Q: What does r2SCAN meta-GGA give for the asymmetric 70° intergranular boundary ($\bar{1}$ $\bar{4}$ 5 14)/(3 $\bar{2}$ $\bar{1}$ 0) in Zn (hcp) (remark: not checked against measurements; a lower structure may exist; may depend on the cell's size)?
A: The specific grain boundary energy is 0.31 J/m^2.

Q: What does r2SCAN meta-GGA give for the (201) boundary between β-Sn grains tilted symmetrically about [010] (remark: this method missed its lab check; r2SCAN puts another bulk phase lower; a lower structure may exist; may depend on the cell's size; the boundary is a wide layer; sensitive to the k-points)?
A: The interfacial energy of the grain boundary is 0.173 J/m^2 and the volume expansion per unit grain boundary area is 0.21 Å.

Task: estimate the DFT (PBEsol) result for the Σ21 (111) twist grain boundary in fluorite NiSi2 (remark: not checked against measurements).
Answer: interfacial energy of the grain boundary 0.778 J/m^2

Task: estimate the r2SCAN meta-GGA result for the Σ29 (520)[001] symmetric tilt grain boundary in fcc Au (remark: this method missed its lab check).
Answer: specific grain boundary energy 0.416 J/m^2 and areal excess volume 0.36 Å

Task: estimate the DFT (PBEsol) result for the Σ75 (7-51)[11-2] symmetric tilt grain boundary in rock-salt TaC (remark: not checked against measurements; a lower structure may exist; may depend on the cell's size).
Answer: interfacial energy of the grain boundary 2.506 J/m^2

Task: estimate the DFT (PBEsol) result for the Σ3 (110) twist grain boundary in rock-salt HfN (remark: not checked against measurements).
Answer: interfacial energy of the grain boundary 2.241 J/m^2

Task: estimate the r2SCAN meta-GGA result for the Σ11 (554)/(-1-18)[1-10] asymmetric tilt grain boundary in fcc Al (remark: this method missed its lab check).
Answer: specific grain boundary energy 0.477 J/m^2 and areal excess volume 0.26 Å

Q: What does RPBE give for the 70° asymmetrical (1 $\bar{1}$ 0)//(5 $\bar{1}$ $\bar{1}$2) boundary in C11b-structured MoSi$_2$ (remark: not checked against measurements)?
A: The specific grain boundary energy is 1.58 J/m^2.

Q: What does r2SCAN meta-GGA give for the (11-28)[1-100] symmetric tilt grain boundary in hcp Zr (remark: this method missed its lab check; r2SCAN puts another bulk phase lower; may depend on the cell's size; the boundary is a wide layer)?
A: The interfacial energy of the grain boundary is 0.631 J/m^2 and the volume expansion per unit grain boundary area is -0.02 Å.

Q: What does r2SCAN meta-GGA give for the (31-42) twin boundary in hcp Ru (remark: this method missed its lab check)?
A: The specific grain boundary energy is 2.059 J/m^2 and the areal excess volume is 0.30 Å.

Q: What does DFT (PBEsol) give for the Σ3 (44-5)/(-2-27)[1-10] asymmetric tilt grain boundary in fcc Cu (remark: the same calculation in r2SCAN missed its lab check)?
A: The interfacial energy of the grain boundary is 0.704 J/m^2.

Task: estimate the RPBE result for the asymmetric 48.2° grain boundary (5 -7 1)/(-1 -1 1) (Σ15) in L12 Zr3Al (remark: not checked against measurements).
Answer: specific grain boundary energy 0.8 J/m^2

Q: What does r2SCAN meta-GGA give for the Σ9 (221)[1-10] symmetric tilt grain boundary in rock-salt MgO (remark: not checked against measurements)?
A: The interfacial energy of the grain boundary is 2.302 J/m^2 and the volume expansion per unit grain boundary area is 0.59 Å.

Task: estimate the DFT (PBEsol) result for the asymmetric 27.8° grain boundary (2 -8 7)/(-10 4 1) (Σ13) in CsCl-type IrAl (remark: not checked against measurements).
Answer: specific grain boundary energy 1.64 J/m^2

Q: What does r2SCAN meta-GGA give for the Σ65 (810)[001] symmetric tilt grain boundary in diamond-cubic Si (remark: not checked against measurements)?
A: The interfacial energy of the grain boundary is 0.723 J/m^2 and the volume expansion per unit grain boundary area is 0.10 Å.

Q: What does RPBE give for the asymmetric 22.6° grain boundary (13 -11 3)/(7 13 -9) (Σ13) in CsCl-type RuAl (remark: not checked against measurements)?
A: The specific grain boundary energy is 1.37 J/m^2.

Task: estimate the RPBE result for the Σ5 (310)[001] symmetric tilt grain boundary in bcc Fe (remark: the same calculation in r2SCAN missed its lab check).
Answer: interfacial energy of the grain boundary 1.502 J/m^2

Q: What does RPBE give for the Σ19 (331)[1-10] symmetric tilt grain boundary in fluorite CoSi2 (remark: not checked against measurements; may include another fault beside the boundary; a lower structure may exist)?
A: The interfacial energy of the grain boundary is 0.725 J/m^2.

Task: estimate the r2SCAN meta-GGA result for (22$\bar{4}$3)[1$\bar{1}$00] symmetric tilt grain boundary in hcp Hf (remark: this method missed its lab check).
Answer: interfacial energy of the grain boundary 0.876 J/m^2 and volume expansion per unit grain boundary area 0.16 Å

Q: What does r2SCAN meta-GGA give for the (211) twin boundary in rutile SnO2 (remark: not checked against measurements)?
A: The interfacial energy of the grain boundary is 0.961 J/m^2 and the volume expansion per unit grain boundary area is -0.02 Å.

Q: What does DFT (PBEsol) give for the Σ33 (441)[1-10] symmetric tilt grain boundary in CsCl-type NiAl (remark: not checked against measurements)?
A: The interfacial energy of the grain boundary is 1.277 J/m^2.

Task: estimate the HSE06 hybrid DFT result for the Σ35 (513)[11-2] symmetric tilt grain boundary in diamond-cubic Ge (remark: not checked against measurements).
Answer: interfacial energy of the grain boundary 0.377 J/m^2

Q: What does HSE06 hybrid DFT give for the (201) TB in β-Ga$_2$O$_3$ (remark: not checked against measurements; may depend on the cell's size)?
A: The interfacial energy of the grain boundary is 0.961 J/m^2.

Q: What does RPBE give for the Ta grain boundary (bcc, Σ17, symmetric tilt, plane (530), axis [001]) (remark: the same calculation in r2SCAN missed its lab check)?
A: The interfacial energy of the grain boundary is 1.324 J/m^2.